r²SCAN run on α-Al2O3 (space group R-3c), P on Al's site, neutral finished: minimum principal value of the onsite force-constant tensor Φii of the phosphorus atom = 23.5 eV/Å², intermediate principal on-site spring constant k_mid of phosphorus = 23.5 eV/Å², on-site IFC of P (stiffest axis) = 24.9 eV/Å²
r²SCAN run on β-Si3N4 (space group P63/m, #176), phosphorus atom occupying a nitrogen lattice site (P_{N}), charge-neutral, N site (Wyckoff 6h), off-center P in the optimized geometry finished: minimum principal value of the onsite force-constant tensor Φii of the phosphorus atom = 8.6 eV/Å², intermediate principal on-site spring constant k_mid of phosphorus = 26.5 eV/Å², on-site IFC of P (stiffest axis) = 37.4 eV/Å²
r²SCAN run on zinc-blende GeSi, phosphorus atom occupying a germanium lattice site (P_{Ge}), ordered structure, +1 charge state finished: on-site IFC of P (isotropic) = 11.8 eV/Å²